compound	symmetry	case	theory	remark	result
amorphous Ga2O3	-	O atom (neighbours Ga at 1.87 Å (which has 4 O), Ga at 1.88 Å (4 O), Ga at 1.92 Å (4 O); 2.56 Å from the defect) at an O vacancy holding one H (charge +1; as H on metal; the missing O was bonded to 3 Ga; nearest metals Ga at 1.9 Å, Ga at 2.2 Å, Ga at 2.6 Å, Ga at 2.7 Å and Ga at 2.9 Å)	LAK ΔSCF on r2SCAN geometries	not checked against measurements; a learned potential made the glass; without the cell's charged background, about 0.2 eV higher per unit of positive charge	O 1s chemical shift in binding energy, referenced to the average of all O sites in the defect-free film 0.91 eV
Mo$_{3}$Al	Pm$\bar{3}$n, no. 223	$\mathrm{K_{Al}}$ center	optB86b-vdW on r2SCAN geometries	not checked against measurements	solution energy of K relative to bulk K and bulk Al 8.02 eV
γ-InSe (R3m) with Ge on 2% of the In sites (3.4×10²⁰ cm⁻³)	-	bulk layered crystal, periodic array of neutral dopants, site beside 3 Se and 1 In (in its layer's upper half, along z), at the undoped r2SCAN+rVV10 lattice, site symmetry 3m	r2SCAN+rVV10	not checked against measurements; another form is close in energy, and other methods may prefer it	mean lattice strain Δa/a on cell relaxation -0.037 %; stress-free strain along c -0.035 %; strain ⊥ c expected on cell optimisation -0.039 %; lattice strain Δa/a$_{0}$ normalised by the number of dopant atoms per unit volume -1.10 Å³; calculated band gap change due to dopant-induced lattice strain alone 0.004 eV
transition state in the aqueous oxidation of the Ge-Ge bond of Ge(GeH3)2(OH)-GeH3 (a cluster model of germanium) by H2O2 with HCl	-	3 further explicit waters, etchant at 1 mol/L, its parts already together, one-step oxidation; at this point: 2 Ge-O bonds form, Ge-Ge breaks and O-O breaks	ωB97M-V/SMD//B3LYP-D4	-	Wiberg bond order (WBO) of the germanium–germanium bond to the leaving group 0.88; IAO charge on the central Ge atom 0.51 e; IAO charge on the leaving Ge 0.28 e; WBI of the forming Ge–O bond 0.34
a-Ga-Zn-O (cation ratio Ga:Zn = 1:1)	-	O atom (bonded to 1 Ga and 2 Zn; 3.44 Å from the defect) at an O vacancy (charge +2; the missing O was bonded to 2 Ga and 1 Zn; nearest metals Zn at 2.5 Å, Ga at 2.9 Å, Ga at 2.9 Å, Zn at 2.9 Å and Ga at 3.1 Å)	HSE06 on r2SCAN geometries	such values missed their lab check; a learned potential made the glass; includes a lasting rearrangement of the glass	nuclear quadrupole coupling constant C_Q of ¹⁷O 5.46 MHz
amorphous multicomponent oxide with In, Ga and Zn cations in a mole ratio of 3:1:1	-	O atom (bonded to 3 In and 1 Zn at 2.07 to 2.22 Å), quenched sample no. 5, free of defects	r2SCAN	such values missed their lab check; a learned potential made the glass	nuclear quadrupole coupling constant C_Q of ¹⁷O 0.84 MHz; EFG asymmetry parameter η 0.11
ordered Sc$_{0.125}$Al$_{0.875}$N	Cm, no. 8	$\mathrm{Na_{Al}}$ center, ordered-alloy cell, site 2a, N coordination number 4, mean interatomic distance to these N atoms 1.91 Å	DD-RSH-CAM	this charge state isn't settled	shortest Na–N separation, defect charge +1 2.23 Å; magnitude of the Na displacement from its lattice site for defect charge +1 0.09 Å; shortest Na–N separation, defect charge 0 2.21 Å; magnitude of the Na displacement from its lattice site for defect charge 0 0.08 Å
corundum (Al$_{2}$O$_{3}$)	-	$\mathrm{Mo_{Al}}$ center, total magnetic moment 0 μB for q = +3 and 1 μB for q = +2	r2SCAN	such energies were too low in their lab check	vertical optical emission energy, conduction band to defect, charge +3 before capture 5.15 eV; vertical optical ionization energy, hole to the valence band, initial charge state +3 2.00 eV
monoclinic HfO2	P21/c	Nb on Hf's site next to Si on Hf's site, net spin 1 μB at charge 0 and 2 μB at charge -1, in a metastable form at charge -1	r2SCAN	such energies were too low in their lab check	vertical photoionisation energy for electron release from charge state -1 1.16 eV
acetic acid adsorbed on bare Ru(10-10)	-	coverage 1.09 per nm², intact	r2SCAN+rVV10	-	total Bader charge summed over the adsorbate atoms, net of nuclear charge -0.44 e; Δφ upon adsorption -0.42 eV
4H-SiC(0001), with one OH on each top Si atom	-	ordered monolayer of the aminosilane C15H36N2Si (O-H* + R-SiMe2(NMe2) → O-SiMe2R* + HNMe2, R = 11-aminoundecyl), 2.04 molecules per nm², 1 per cell	rev-vdW-DF2	this kind of calculation missed its lab check; on the hexagonally stacked one of this polytype's two terraces; such tilts were far too large	off-normal tilt of the molecular chains 66 degrees
V_O migration along the (100) twin boundary of monoclinic ZrO$_{2}$	-	charge +2	DD-PBE0	the same calculation in r2SCAN missed its lab check; no finite-size charge correction	E$_{m}$ along [010] 0.89 eV; E$_{m}$ along [001] 0.74 eV; excess migration barrier over bulk for the easiest direction 0.00 eV
F_O in a-InGaZnO$_{4}$	-	O site originally coordinated by two Ga (1.89, 1.89 Å) and one In (2.20 Å), Fermi level at the CBM, referenced to ½F$_{2}$ and ½O$_{2}$	HSE06 (relaxed in HSE06)	a learned potential made the glass; not checked against measurements; one site in one model; includes a lasting rearrangement of the glass	defect formation energy E^f[X^q] for q = +1 -0.99 eV
homogeneous gas reaction in which Al(CH$_{3}$)$_{2}$Cl and BBr$_{3}$ swap ligands to yield Al(CH$_{3}$)BrCl and BBr$_{2}$CH$_{3}$	-	-	transition-state theory with Eckart tunneling on r2SCAN-D4//ωB97X-D3(BJ)	not checked against measurements	log10 of the high-pressure-limit rate constant (cm³ molecule⁻¹ s⁻¹) at 100 °C -17.1; log10 of the high-pressure-limit rate constant (cm³ molecule⁻¹ s⁻¹) at 200 °C -16.8; log10 of the high-pressure-limit rate constant (cm³ molecule⁻¹ s⁻¹) at 300 °C -16.5; log10 of the high-pressure-limit rate constant (cm³ molecule⁻¹ s⁻¹) at 400 °C -16.2
TiB$_{2}$	P6/mmm, no. 191	$\mathrm{Be_{Ti}}$ center, chemical-potential range limited by precipitation of the pure elements or by vacancies forming spontaneously, without other compounds as competing phases	r2SCAN	not checked against measurements; may not be converged with the cell's size	heat of solution of bulk beryllium at the Ti-rich limit 4.40 eV; heat of solution of bulk beryllium at the B-rich limit 1.03 eV
hydroxylated α-cristobalite SiO$_{2}$(101) (single silanols, 4.9 OH/nm²)	-	band of the Si-O stretch of O bonded to Hf and Si (mixed with the Hf-O stretch of O bonded to Hf and Si; motion of the slab's own bonds; one mode per cell) at the reacting site after the step O-Hf(C5H5)(OH)2* + H2O → O-Hf(OH)3* + CpH (earlier: HfCp(NMe2)3 binds at O-H and loses NMe2 as HNMe2, then H2O replaces the grafted group's NMe2 with OH, releasing HNMe2 (twice)), 1.6 nm² surface cell	rev-vdW-DF2	such values missed their lab check in r2SCAN+rVV10; the product may have lower forms	harmonic frequency ω 1029 cm-1
amorphous In-Ga-Zn oxide (In:Ga:Zn = 10:1:1)	-	O atom (bonded to 1 In, 1 Ga and 1 Zn; 2.85 Å from the defect) at interstitial H (charge -1; as a hydroxyl; nearest metals Ga at 2.5 Å, In at 2.7 Å, In at 2.9 Å, In at 2.9 Å and In at 2.9 Å)	r2SCAN	such values missed their lab check; a learned potential made the glass; metals trap two of the electrons, and in HSE06 such forms are almost never as stable as charge +1; the sign means little, as η is near 1	nuclear quadrupole coupling constant C_Q of ¹⁷O -4.09 MHz; EFG asymmetry parameter η 0.96
H-terminated Si(110) (one H per top-layer Si atom)	-	O atom (in HO4Ru; bonded to Ru, and to Si of the surface; O-Ru 2.05 Å, O-surface Si 1.61 Å; one of 2 alike) of reacted RuO4 (split into HO3Ru (with H from the slab, on Si) and O (on Si)), areal coverage of 0.80 per square nanometer	r2SCAN ΔSCF on r2SCAN+rVV10 geometries	its lab check passed, but had no case like this; other products may be lower	O 1s BE (vs. E$_{vac}$ of the adsorbate-free surface, one-point calibration to experiment) 534.00 eV
the reaction N2H4* + Br* → NH2NH* + HBr* on Mo(321) precovered with 6.3 Br per nm²	-	1.11 nm² cell	optB88-vdW//rev-vdW-DF2	the same calculation in rev-vdW-DF2 missed its lab check on clean surfaces' barriers; the layer rearranges into a higher form than its reference, and a lower one may exist; it binds differently on the clean surface	ΔE$_{TS}$ relative to the clean surface (gas-phase reference for both) 1.15 eV
a-Ga-Zn-O (cation ratio Ga:Zn = 1:2)	-	Ga atom (bonded to 4 O at 1.80 to 1.85 Å), quenched sample no. 7, free of defects	r2SCAN	such values missed their lab check; a learned potential made the glass	nuclear quadrupole coupling constant C_Q of ⁷¹Ga 17.3 MHz; EFG asymmetry parameter η 0.79
lanthanum-doped HfO$_{2}$ in the polar Pca2_1 phase, La on 12.5% of cation sites with compensating V_O on 3.12% of O sites	-	film orientation (001), biaxial strain -2%, one Hf$_{28}$La$_{4}$O$_{62}$ SQS, switching path: uniform, via Pbcm, oxygen through the cation planes	HSE06 on r2SCAN+rVV10 geometries	the polar phase is strongly distorted	calculated bandgap energy (at the transition state) 4.47 eV
W_Ir at the Σ3 (112)[1$\bar{1}$0] STGB in CsCl-type IrAl	-	Γ = 1/0.88 atoms/nm²	r2SCAN	not checked against measurements	E$_{seg}$ at the most stable segregation site, relative to a substitutional site in bulk IrAl (negative if bound) -0.13 eV
zinc-blende GaAs	F$\bar{4}$3m, no. 216	($\mathrm{Ga_{As}}$ + $\mathrm{Si_{As}}$) complex, charge +1, spin 1, about Cs symmetry, nucleus: Ga with 3 As at 2.43 to 2.46 Å and 1 Ga at 2.58 Å, 2.58 Å from the atom with the most spin	HSE06	the ground state is unsure; the isotropic part lacks core polarization	A$_{iso}$(⁶⁹Ga) 43.0 MHz; axial hyperfine coupling constant b of ⁶⁹Ga (with A∥ = a + 2b) 23.8 MHz
diamond (C)	-	($\mathrm{Mg_{C}}$ + $\mathrm{N_{C}}$) complex, charge 0, spin 1/2, about Cs symmetry, nucleus: C with 4 C at 1.48 to 1.55 Å, 1.48 Å from the atom with the most spin	DD-PBE0 on HSE06 geometries	-	A$_{iso}$(¹³C) -16.1 MHz; dipolar ¹³C hyperfine coupling constant T (A∥ = a$_{iso}$ + 2T) 1.64 MHz; integrated spin magnetization in the atom's Voronoi volume 0.002 electrons